Simulation summary

At the r2SCAN meta-GGA level, TaPt₆Sb [P2₁/m] shows an average volume per atom of 16 Å^3/atom.
At the r2SCAN meta-GGA level, VO₂F [Cc] shows an average volume per atom of 12 Å^3/atom.